Computed values

crystal & space group & functional & bulk elastic modulus [GPa] \\
\hline
Rb2YBiS4 & P2/m & r2SCAN+rVV10 & 47 \\